First-principles data

With r2SCAN+rVV10, we obtain for Y5Bi3S (P63/mcm) an average Y Bader charge of 1.45 e, an average Bi Bader charge of -1.91 e and an average S Bader charge of -1.54 e.